| Compound | Space group | System | Functional | Remark | Substitution energy [eV] |
|---|---|---|---|---|---|
| triclinic ordered Mg0.5Hg0.5S | #1 | magnesium-site zinc (ZnMg) (site 1 of 2), substitution level 1/8 | DFT-HSE06 | - | 1.3 |
| tetragonal CoNi8 | #139 | nickel-site platinum (PtNi) (next to 1 Co and 11 Ni), substitution level 1/24 | DFT-r2SCAN | - | -0.2 |
| tetragonal Ag3CuIn4Te8 | #81 | indium-site thallium (TlIn) (site 2 of 3), substitution level 1/8 | r2SCAN+SOC | doubtful: it includes the strain energy of another functional's geometry | 0.8 |
| tetragonal NpOS | #129 | sulfur-site phosphorus (PS), substitution level 1/8 | PET-OMat-S (machine-learned potential) | - | 1.9 |
| orthorhombic ordered In0.2Ga0.8As0.4Sb0.6 | #22 | gallium-site germanium (GeGa) (site 2 of 2), substitution level 1/12 | TM | doubtful: it includes the strain energy of another functional's geometry | 1.0 |
| Cu2ZrTe3 | C2/m | Br substituting for Te (next to 2 Cu and 2 Zr), 1 in 12 | DFT (LDA) | doubtful: it includes the strain energy of another functional's geometry | -0.4 |
| cubic MgRuIrGe | #216 | magnesium-site calcium (CaMg), substitution level 1/8 | MACE-MPA-0 (machine-learned potential) | - | 1.0 |
| rhombohedral PdCu6 | #166 | copper-site platinum (PtCu) (site 3 of 3), substitution level 1/24 | r2SCAN+SOC | doubtful: it includes the strain energy of another functional's geometry | -0.5 |
| tetragonal CeIrIn5 | #123 | indium-site gallium (GaIn) (12-fold site), substitution level 1/20 | DFT-PBEsol | - | 0.1 |
| rhombohedral HfW2C2 | #166 | carbon-site silicon (SiC), substitution level 1/14 | DFT-PBEsol | - | 2.7 |
| monoclinic ordered Sc0.125In0.5Ga0.375N | #8 | indium-site cadmium (CdIn) (site 2 of 4), substitution level 1/8 | DFT-PBEsol | - | 2.1 |
| trigonal TiMo3Si2C6 | #156 | titanium-site vanadium, substitution level 1/4 | r2SCAN+SOC | - | 0.6 |